DFT results

KH3F4 (space group R-3c), +3% uniaxial strain along [1-100] | HSE06@PBE | calculated direct gap Eg,dir 9.569 eV